Simulation summary

Al6P3As2Sb (space group Cm)
functional: MACE-MPA-0+D3(BJ) (machine-learned potential)
Debye temperature from elastic constants: 407.1 K